When *CH$_2$C → *CHC + *H over Ru(10$\bar{1}$1) is calculated with r2SCAN+rVV10//rev-vdW-DF2 (remark: not checked against measurements), the reaction energy with each species adsorbed separately is -0.41 eV.
When outward diffusion of C at the Co/Si-terminated CoSi2(110) surface (1.2 C atoms/nm², from its most stable site 2.15 to 4.3 Å deep to that up to 2.15 Å deep) is calculated with r2SCAN+rVV10 on rescaled rev-vdW-DF2 geometries (remark: not checked against measurements; metastable, as a structure with a displaced host atom lies lower; a lower route may have been missed; a lower minimum on the inner side makes the barrier from there higher), the overall electronic energy barrier (w/o ZPVE) is 0.56 eV.
We ran r2SCAN+rVV10 on the reaction GeCl2(g) + H* → GeHCl2* (insertion in a surface bond) at a surface Ge atom on H-covered Ge(110) (1.36 nm² cell) and found that its transition-state interatomic distance of the Ge–Ge bond made in the reaction is 2.57 Å, its transition-state interatomic distance of the Ge–H bond made in the reaction is 1.70 Å, its R(Ge-H) in the transition-state geometry, bond broken is 2.11 Å and its lower bound on ν$_{imag}$ at the transition state is 299 cm^-1.
When a Ga atom (bonded to 5 O; to 4 O without the defect; 2.56 Å from the defect) at interstitial H (charge -1; as a hydroxyl; nearest metals Ga at 2.6 Å, Ga at 2.6 Å, Ga at 2.8 Å, Ga at 2.9 Å and Ga at 3.1 Å) in am-Ga$_2$O$_3$ is calculated with r2SCAN (remark: not checked against measurements; a learned potential made the glass; metals trap two of the electrons, and in HSE06 such forms are almost never as stable as charge +1; includes a lasting rearrangement of the glass; without the cell's charged background, about 0.2 eV higher per unit of positive charge; with the core hole its sign may differ), the initial-state Ga 1s core-level binding energy shift relative to the Ga average in the defect-free film is -0.14 eV and the ΔE$_B$(Ga 1s, initial state) with respect to the same site in the defect-free cell is -0.07 eV.
When the reaction HfCpCl3 → Hf(C5H5)Cl2* + Cl* (HfCpCl3 = trichloro(cyclopentadienyl)hafnium) on amorphous Ta$_2$O$_5$ film surface with an areal OH density of 4.7/nm² (in-plane cell area 1.27 nm², pressure of the gas 10 Pa) is calculated with transition-state theory on ωB97M-V//r2SCAN+rVV10 (remark: r2SCAN+rVV10 missed its lab check on sticking probabilities; includes a surface proton's move; one patch of a glass that a learned potential made; the product can fall back, so it assumes a further step that takes 1 s; the saddle may be that of another motion; the slab has a lower form), the log10 of the net turnover frequency in s⁻¹ at 150 °C, neglecting competing reactions is -2.0, the log10 of the net turnover frequency in s⁻¹ at 250 °C, neglecting competing reactions is -1.5, the log10 of the net turnover frequency in s⁻¹ at 350 °C, neglecting competing reactions is -1.2 and the log10 of the net turnover frequency in s⁻¹ at 450 °C, neglecting competing reactions is -2.1.
When cyclo[CCH(O)CHCHCHCH](ads) + O(ads) → cyclo[CCH(O)CCHCHCH](ads) + OH(ads) on Mo(111) is calculated with RPBE//rev-vdW-DF2 (remark: not checked against measurements), the reaction energy with each species adsorbed separately is 0.20 eV.
We ran RPBE//r2SCAN+rVV10 on the reaction Zr(acac)2* + 2 F* → ZrF2(acac)2(g) at the added Zr atom (originally bonded to 6 F) on (100) surface of β-ZrF$_4$ with one ZrF$_4$ unit added (surface unit cell of 1.54 nm²) (remark: not checked against measurements) and found that its desorption energy of the volatile etch product is 0.11 eV.
We ran optB88-vdW//rev-vdW-DF2 on the elementary step CH$_3$CHCH* → CH$_3$CCH* + H* at the N/Ti-terminated (100) surface of TiN (remark: not checked against measurements) and found that its reaction energy with each species adsorbed separately is 1.38 eV.
When the Sc vacancy on Al/Sc-terminated C15 Al2Sc(110) (ideal cut, lowest-energy termination) is calculated with r2SCAN + transition-state theory with r2SCAN vibrations (remark: this method missed its lab check on pure metals' adatoms; uses lower magnetic states in which it wasn't relaxed; this ideal face wouldn't be stable in equilibrium), the log10 D$_{defect}$ (cm²/s) at 300 °C, ∥ [$\bar{1}$10] is -11.2, the log10 surface mass diffusivity δD [cm³/s], stoichiometric crystal, [$\bar{1}$10] direction, 100 °C is -29.5, the log10 surface mass diffusivity δD [cm³/s], stoichiometric crystal, [$\bar{1}$10] direction, 300 °C is -22.5 and the log10 surface mass diffusivity δD [cm³/s], stoichiometric crystal, [$\bar{1}$10] direction, 400 °C is -20.6.
We ran ωB97M-V//ωB97X-D3(BJ) on the gas-phase EI fragmentation pathway SnCl(OH)$_2$ + e⁻ → [SnCl(OH)]⁺ + OH + 2e⁻ (remark: not checked against measurements) and found that its thermodynamic threshold energy at 0 K is 11.52 eV.
When the reaction [C6H13S]* + MoCl5 → Cl* + [C6H13S]MoCl4 at a full inhibitor layer of hexanethiol (bound by HexSH → C6H13S* + ½ H2; 6.1 per nm²), less one molecule per cell, on clean (110) surface of tungsten (1.48 nm² surface unit cell) is calculated with optB88-vdW//r2SCAN+rVV10 (remark: not checked against measurements; the reference layer relaxed to a lower form), the E(separated products) − E(separated reactants) is 1.38 eV.
When wurtzite AlN ((0001) film at -3% biaxial strain, single domain) is calculated with r2SCAN+rVV10 (remark: not checked against measurements), the effective piezoelectric coefficient d$_{33}$,f of a clamped film along the film normal is 2.17 pm/V.
We ran r2SCAN+rVV10 on ZrO$_2$ (polar orthorhombic Pca2₁) doped with Gd on 18.8% of the cation sublattice and charge-balanced by vacancies on 4.69% of O sites (fully relaxed Zr$_{26}$Gd$_6$O$_{61}$ supercell, one special quasi-random structure) (remark: not checked against measurements; the polar phase is strongly distorted; a more distorted form of the stress-free polar phase is lower) and found that its polycrystalline bulk modulus in the Hill approximation is 193 GPa and its Hill-averaged shear modulus is 79 GPa.
We ran PBE0-D3(BJ)//ωB97X-D3(BJ) on dissociative electron ionisation of an isolated TiClBr$_2$ molecule giving neutral TiBr$_2$, Cl⁺ and 2 outgoing electrons (remark: not checked against measurements) and found that its thermodynamic threshold energy at 0 K is 17.38 eV.
When the reaction SiH4* → SiH3* + H* on Ni/Si-terminated NiSi(111) precovered with 1.9 acac per nm² (1.54 nm² cell, acac: acetylacetonate) is calculated with harmonic transition-state theory on rev-vdW-DF2 (remark: this method missed its lab check on clean surfaces' barriers), the log10(k$_f$/s⁻¹) at 200 °C is 9.5, the log10(k$_f$/s⁻¹) at 300 °C is 9.8, the log10(k$_f$/s⁻¹) at 400 °C is 10.0, the log10 of the reverse reaction rate per site in s⁻¹ at unit coverages and 300 °C is 2.2 and the log10 γ (reaction probability per gas-phase collision with the surface, no blocking by the layer, 300 °C) is -1.9.
When the $\mathrm{Cl_{O}}$ defect in ZrSiO$_4$ (space group I4$_1$/amd) is calculated with DD-RSH-CAM (remark: this method missed its lab check), the (+1/-1) CTL above the VBM is 6.16 eV and the (+1/-1) CTL below the CBM is 1.81 eV.
When the gas-phase dissociative electron attachment e⁻ + SiHEt → SiEt⁻ + H is calculated with B2GP-PLYP-D3(BJ)//ωB97X-D3(BJ) (remark: not checked against measurements), the thermodynamic threshold energy at 0 K is 2.27 eV.
We ran r2SCAN+rVV10 on the etch step (*O)3Si(OH) + H2O(g) → (*O)2Si(OH)2 + *OH (H2O breaking the Si-O back bond, with a neighbouring group of the surface as the proton's relay) on OH-terminated SiO$_2$(101) (α-cristobalite, single silanols, 4.9 OH nm⁻²) (1.63 nm² supercell) and found that its outward dipole moment of the cell with the products adsorbed, relative to the unreacted surface is 0.22 e Å.
When Si–N scission by OH⁻(aq) at Si(OH)$_2$-NH in cyclo-Si(OH)$_2$NH(SiH$_2$NH)$_2$ (Si3N4 cluster model) (3 extra explicit H2O, [etchant] = 1 M, associative alternative to the lowest pathway found) is calculated with ωB97M-V/C-PCM//B3LYP-D4 (remark: this method missed its lab check; ωB97M-V's Si-N barriers are far below those from measured etch rates), the largest free energy barrier at 25 °C measured from the reactants or any preceding minimum is 52.8 kJ mol⁻¹.
When the $\mathrm{Ta_{i}}$ defect in rutile SnO$_2$ is calculated with r2SCAN with HSE06 band edges (remark: a lower state may be missing; a further charge may be stable), the highest thermodynamically stable charge state is 5 e and the lowest stable defect charge state is 0.00 e.
When gaseous SiH3Cl (name: chlorosilane) is calculated with ωB97X-D3(BJ), the Hirshfeld charge on Si is 0.33 e, the Hirshfeld partial charge on each hydrogen atom is -0.07 e and the Hirshfeld charge on Cl is -0.14 e.
We ran DD-PBE0 on HSE06 geometries on the $\mathrm{F_{O}}$ defect in alpha-Al$_2$O$_3$ (charge 0, spin 1/2, about C2 symmetry, nucleus: O with 4 Al at 1.87 to 1.99 Å, 1.89 Å from the atom with the most spin, mean of 2 alike) (remark: this charge is never the stable one) and found that its a$_{iso}$(¹⁷O) is -50.1 MHz, its ¹⁷O anisotropic HFCC A$_{aniso}$ (A∥ = A$_{iso}$ + 2A_aniso) is -2.56 MHz, its quadrupolar coupling constant χ of oxygen-17 is 2.76 MHz and its N↑ − N↓ in the atom's Voronoi cell is 0.023 electrons.
When the aqueous cleavage of the Si-O bond of SiF3-OAs(OH)2 (a cluster model of arsenic-doped oxide) by water (helped by H3PO4) (3 additional explicit water molecules, 1 M etchant, associative mechanism) is calculated with ωB97M-V/C-PCM//B3LYP-D4 (remark: this method missed its lab check; in ωB97M-V/SMD it lies below a neighboring minimum, so is no barrier from that side), the G(TS4) − G(separated reactants) for Si-O cleavage at 25 °C is 29.1 kJ mol⁻¹.
When the ligand transfer O* + CCl4 → O-CCl3* + Cl*, which hands Cl to a top Zn atom (originally bonded to 3 O) on clean wurtzite ZnO(10$\bar{1}$0) surface (surface unit cell of 1.34 nm²) is calculated with RPBE//r2SCAN+rVV10 (remark: not checked against measurements), the intrinsic activation energy (relative to the adsorbed reactant) is 0.75 eV, the transition-state energy relative to the separated reactants is 0.92 eV and the max_(i<j) (E$_j$ − E$_i$) along the reaction path is 0.92 eV.